GaBSb2 (R3m) / SevenNet-0 (machine-learned potential) / formation energy from the elements: 0.3 eV atom⁻¹